BiCo2O6 [P-31m, #162] / optB86b-vdW+SOC / density of states within about 0.2 eV of the Fermi level: 0.627 states/eV per atom / largest spin moment on one atom: 0.458 μB / largest orbital moment on one atom, in size: 0.025 μB
Rh2Pd2SbAs [P4mm], +2% uniaxial strain along [110] / PBEsol / density of states within about 0.2 eV of the Fermi level: 0.159 states/eV per atom / energy relative to the unstrained cell: 3.581 meV/atom / uniaxial stress, positive in tension: 3.425 GPa
Sc4Te3Se [Cmmm], -1.2% uniaxial strain along [100] / r2SCAN / density of states within about 0.2 eV of the Fermi level: 0.614 states/eV per atom / energy relative to the unstrained cell: 0.718 meV/atom / uniaxial stress, positive in tension: -0.834 GPa
Au3CuEu2Pb4 [C222, #21] / BEEF-vdW / density of states within about 0.2 eV of the Fermi level: 0.535 states/eV per atom / spin polarisation near the Fermi level: 35.77 % / largest spin moment on one atom: 6.661 μB
HgAsP [I212121] / r2SCAN / density of states within about 0.2 eV of the Fermi level: 0.088 states/eV per atom
CaPPd [P63/mmc, #194], ε_biax = +2% in the (10-10) plane / LDA / density of states within about 0.2 eV of the Fermi level: 0.604 states/eV per atom
Co5Mo2Ni [Amm2, #38] / HSE06 / density of states within about 0.2 eV of the Fermi level: 0.415 states/eV per atom / spin polarisation near the Fermi level: 53.95 % / largest spin moment on one atom: 1.499 μB
BiTi7 [I4/mmm, #139], ε_biax = -1.5% in the (110) plane / PBEsol / density of states within about 0.2 eV of the Fermi level: 1.367 states/eV per atom / energy relative to the unstrained cell: 6.358 meV/atom / mean in-plane stress, positive in tension: -3.843 GPa